[r2SCAN+U+rVV10] MgCo5MnO12 (space group P1): elastic stiffness constant C45 = -0.3 GPa, elastic stiffness constant C46 = 2.9 GPa, elastic stiffness constant C56 = 0.5 GPa
[r2SCAN+rVV10] CaBi2 (space group I4_1/amd): bulk modulus = 43 GPa